Calculated properties

(10-10) α-quartz SiO2 bearing 7.6 vicinal OH groups per nm², etch step (*O)3SiF + HF(g) + NH3(g) → (*O)2SiF2 + *OH + NH3(g) (HF breaking the Si-O back bond, with NH3 as the proton's relay), 1.31 nm² surface cell; HSE06-D3(BJ)//r²SCAN+rVV10 (remark: r2SCAN+rVV10 missed its lab check on barriers; a higher saddle may lie on the way; a proton is already shared or passed in the adsorbed state; the reference surface relaxed to a lower form); reaction barrier measured from the adsorbed initial state 1.95 eV
GaN(10-10) clean surface, reaction B(C2H5)3(g) → B(C2H5)2* + C2H5* (dissociative adsorption; B(C2H5)2 goes to the N atom and C2H5 to the Ga atom) at two top atoms that face each other across a trough (bare Ga and bare N), 1.32 nm² surface cell; ωB97M-V//r²SCAN+rVV10 (remark: r2SCAN+rVV10 missed its lab check on barriers); activation energy with respect to the adsorbed reactant 0.50 eV; ΔE_TS with reactants at infinite separation as reference -1.18 eV; reverse barrier 0.85 eV; overall energy barrier (largest rise from any state to a later one) 0.50 eV
(0001) surface of β-Si3N4 covered with NH2 (6.0 nm⁻²) and NH (6.0 nm⁻²), reaction N-SiH3* + N2H4 → N-SiH2(NHNH2)* + H2 (co-reactant's ligand exchange; following N-H* + SiH3(NiPr2) → N-SiH3* + HNiPr2; the grafted Si is bonded to one NH of the surface), 1.50 nm² supercell; rev-vdW-DF2//r²SCAN+rVV10 (remark: r2SCAN+rVV10 missed its lab check on barriers; a higher saddle may lie on the way; the saddle covers only a later part of the step); ΔE‡ relative to the adsorbed reactants 1.29 eV; saddle-point energy relative to the reactant asymptote 0.88 eV
3C-SiC(001)-2×1 with H on all other surface sites, reaction SiH2Cl* + H* → SiH2* + HCl(g) (elimination from an adsorbed fragment; the group's Cl leaves with the other site's H, and its Si atom bonds to that site) at the two atoms of one dimer (Si-SiH2Cl and Si-H), 1.52 nm² surface cell; RPBE//r²SCAN+rVV10 (remark: not checked against measurements; a higher saddle may lie on the way; other bonds change too); activation energy barrier (E_a) 2.62 eV; reverse reaction barrier relative to the adsorbed product state 0.36 eV
diamond (111) (H-terminated apart from the reacting site), reaction H(g) + SiH2Cl* → SiH2* + HCl(g) (abstraction by a radical) at a surface C atom, next to an H-covered C atom, in-plane cell area 0.88 nm²; ωB97M-V//r²SCAN+rVV10 (remark: r2SCAN+rVV10 missed its lab check on barriers); activation energy with respect to the adsorbed reactant 0.67 eV; ΔE_TS with reactants at infinite separation as reference 0.70 eV; reverse reaction barrier relative to the adsorbed product state 0.72 eV; overall activation energy, largest rise from any state to a later one, with desorption included 0.70 eV
amorphous SiOₓ with x = 1.75 (modelled as Si40O70), reaction Si-Si + NH3 → Si-NH2 + H-Si of one molecule with one Si-Si bond, at one 2.31 Å bond picked as typical, with the attacked Si bonded to 3 O and 1 Si, and the leaving Si to 3 O and 1 Si at angles of 104°, 112° and 113° to the bond; r²SCAN+rVV10 (remark: barely checked against measurements; the glass is a bond-switching model; other bonds change too; probably about 0.2 eV too low, to judge by coupled cluster on molecules; includes the molecule's move from another atom, where it may react more easily); E_a (from the molecule's lowest state next to the bond) 2.88 eV
amorphous MgSiO3 network, reaction Mg-O + H2 → Mg-H + H-O of one molecule with one Mg-O bond, one scissile bond of 2.01 Å picked for a low-energy TS, attacked Mg centre bearing 4 O, departing O bearing 1 Si and 3 Mg at 88°, 91° and 122° to the scissile bond; rev-vdW-DF2 on r²SCAN+rVV10 geometries (remark: barely checked against measurements; a learned potential made the glass; other bonds change too; probably about 0.2 eV too low, to judge by coupled cluster on molecules; the search is unsure in glasses with a metal; a higher saddle may lie on the way); E_a (from the molecule's lowest state next to the bond) 0.83 eV
Nb(110) whose terrace holds 3.3 Cl atoms per nm², etch step *NbCl3 + *Cl → NbCl4(g) (the Nb is an adatom, and takes Cl from the terrace), 1.23 nm² surface cell; rev-vdW-DF2//r²SCAN+rVV10 (remark: not checked against measurements; a higher saddle may lie on the way; the saddle may be that of another motion); forward activation energy 0.39 eV; activation energy of the reverse reaction, measured from the adsorbed products 0.22 eV